Simulation summary

ωB97M-V/SMD//B3LYP-D4 run on wet-etch step in which HF in water breaks the Ti-O bond of the TiO2 cluster model Ti(OH)3-OTi(OH)3, 3 further explicit waters, etchant at 1 mol/L, a path on which the metal first binds the new group (remark: this method missed its lab check; includes the metal's uptake of water; the metal may hold too few waters; forms with a further bridge, which can be much lower, were left out) finished: electronic energy of the product complex relative to the separated reactants = -63.3 kJ/mol
ωB97M-V/SMD//B3LYP-D4 run on the aqueous cleavage of the In-As bond of In(OH)2(H2O)-AsH2 (a cluster model of InAs) by HBr, 3 further explicit waters, etchant at 1 mol/L, its parts already together, a path on which the metal first binds the new group (remark: this method missed its lab check; includes the metal's uptake of water; the metal may hold too few waters) finished: electronic energy of the product complex relative to the separated reactants = -67.5 kJ/mol